DFT results

crystal  space group  case  functional  remark  DOS within ~0.2 eV of EF [states/eV per atom]
ordered Ta0.8Nb0.2Mo  P4/mmm  (110) surface, d_slab = 4.5 Å  r2SCAN  doubtful  1.344